Simulation summary

MoCl$_5$ on Zn-precovered Mo(110) (14.3 Zn/nm²) (A = 1.12 nm²) was studied in RPBE//rev-vdW-DF2 (remark: the same calculation in rev-vdW-DF2 missed its lab check on clean surfaces; an adsorbed state may be short-lived; it may split as it lands), where its shift in adsorption energy vs. the clean surface (positive if weaker) equals 2.82 eV.
Within r2SCAN+rVV10//rev-vdW-DF2, N$_2$H$_4$(ad) on a Ru(0001) slab preloaded with 1.3 C5H4Et groups per nm² (A = 1.59 nm²) (remark: the same calculation in rev-vdW-DF2 missed its lab check on clean surfaces; the clean surface's cell may differ in width) is found to have a shift in adsorption energy vs. the clean surface (positive if weaker) of 0.29 eV.